Computed values

Compound, Case, Theory, Remark, Vertical level above valence band of amorphous InGaZnO4 (charge -2 to -1) [eV], Relaxation energy after the vertical transition (charge -2 to -1) [eV], Mass-weighted displacement ΔQ between the charge states (-1/-2) [amu^½ Å]
Zn_Si near the a-SiO₂/a-InGaZnO₄ interface, "interface 1, depth 5.3 Å into a-SiO₂, 4 oxygen neighbors", HSE06, one site in one model; a metastable level; this method missed its lab check, 1.55, 0.95, 5.6